{"formula": "NH2 adsorbed on bare rutile SnO2(110)", "case": "coverage 0.78 per nm², intact", "xc": "r2SCAN+rVV10", "min. d(N–Sn), adsorbate N to surface Sn [Å]": 2.19, "d_min(H···O) for N-H···O hydrogen bonds donated by the adsorbate [Å]": 1.92, "largest change in N-H bond length on adsorption [Å]": 0.015}